Computed values

| Crystal | Space group | System | Functional | Remark | Result |
|---|---|---|---|---|---|
| orthorhombic Ca3Mg | Cmcm | [001] axis strained uniaxially by +1.5% | r2SCAN+rVV10 | - | DOS within ~0.2 eV of E_F 1.110 states/eV per atom |
| monoclinic ScPb2TaO6 | P21/c | - | MACE-MPA-0+D3(BJ) (machine-learned potential) | - | elastic Debye temperature θ_D 376.0 K |
| tetragonal CdMoIr2 | P4/mmm | - | PET-MAD-S 1.6 (machine-learned potential) | - | bulk modulus B_0 197 GPa |
| Ba2Pt3AgSn4 | P-4m2 | - | r2SCAN+D3(BJ)+SOC | - | volume 24.2 Å³ per atom |
| trigonal CrMoCN | P3m1 | -2% equibiaxial strain in (0001) | DFT (PBEsol) | - | volume 8.8 Å³ per atom |
| tetragonal Mn2CdGa | P4/mmm | - | SevenNet-l3i5 (machine-learned potential) | - | E_form 0.09 eV atom⁻¹ |
| tetragonal FeCo3 | I4/mmm | - | SevenNet-l3i5 (machine-learned potential) | without LO-TO splitting | highest phonon wavenumber at q = 0 (without LO–TO splitting) 274 cm^-1 |
| Sr2TiOsO6 | Fm-3m | - | DFT (r2SCAN) | - | volume 12.1 Å³ per atom |
| monoclinic NaHSe | C2/m | - | N12 | doubtful: it includes the strain energy of another functional's geometry | total-energy difference E − E_P4/nmm 29.37 meV per atom |
| tetragonal Hf3Cu | P4/mmm | - | DFT (r2SCAN) | - | bulk modulus B_0 119 GPa |
| triclinic ScPS4 | P-1 | -1.5% equibiaxial strain in (001) | r2SCAN+D3(BJ) | - | hole conductivity effective mass (directional harmonic mean) 1.216 mₑ; strain energy 2.865 meV per atom; mean in-plane normal stress in the tension-positive convention -1.354 GPa |
| orthorhombic TaMo3 | Immm | +2% strain along the [001] axis, no transverse cell relaxation | PET-OMAD-S (machine-learned potential) | - | strain energy 6.575 meV per atom; σ (uniaxial, tension positive) 6.566 GPa |